Computed values

With DFT (r2SCAN), we obtain for Cs2Ga3 (space group I4/mmm) a volume of 32.0 A^3/atom.